compound & space group & case & theory & remark & result \\
\hline
AlSiCN & Pmc21 & - & DFT-r2SCAN & - & G 154 GPa; elastic modulus 372 GPa \\
Na$_{3}$Au$_{3}$As$_{2}$ & R-3m, No. 166 & - & r²SCAN+rVV10 & - & G 13.8 GPa; elastic modulus 37.3 GPa \\
Al & Fm-3m & - & DFT-r2SCAN & - & E$_{form}$ 0.00 eV/atom \\
FeCo4Ni4 & P-3m1 & (01-13) surface & DFT-r2SCAN & - & surface formation energy 2.21 J m-2 \\
SmGaGe & P3m1 & - & DFT-HSE06 & 4f levels left out & calculated bandgap energy 0.00 eV \\
BaCr$_{2}$As$_{2}$ & I4/mmm, No. 139 & - & DFT-r2SCAN & - & net magnetization 0.00 μ_B/atom \\
YVFe$_{11}$ & Imm2, No. 44 & - & DFT-r2SCAN & - & calculated bandgap energy 0.00 eV \\
Li$_{8}$TiO$_{6}$ & R-3, No. 148 & - & the RPA on the volume (on r²SCAN's orbitals) & - & RPA equilibrium volume 8.20 A^3/atom \\
LaAgO2 & R-3m & - & DFT-r2SCAN & - & G 23 GPa; elastic modulus 64 GPa \\
RbLiCl2 & Cmcm & - & r²SCAN+rVV10 & - & G 11 GPa; elastic modulus 27 GPa \\
HgCd$_{2}$Se$_{2}$S & Cmc2$_{1}$, No. 36 & (010) surface & r²SCAN+rVV10 & - & surface formation energy 0.39 J m-2 \\
ordered Sr$_{0.5}$Ca$_{0.5}$Al$_{2}$O$_{4}$ & P2$_{1}$, No. 4 & - & DFT-r2SCAN & - & E$_{form}$ -3.32 eV/atom \\
KCl5 & Cm & - & DFT-HSE06 & - & calculated bandgap energy 3.55 eV \\
Fe3Zn4 & I4/mmm & - & DFT-r2SCAN & - & atomic volume 13.0 A^3/atom \\
Hf$_{5}$ZnSb$_{3}$ & P6$_{3}$/mcm, No. 193 & (11-20) surface & DFT-r2SCAN & - & surface formation energy 1.51 J m-2 \\
Th3N4 & R-3m & - & derived from the RPA on the volume (on r²SCAN's orbitals) & - & RPA partial density of Th 9.73 g/cm³ \\